First-principles data

When the (110) surface of 3C-SiC (F-43m) (4.6 Å film, hydrogen-capped) is calculated with DFT-LDA, the ionisation energy is 5.41 eV.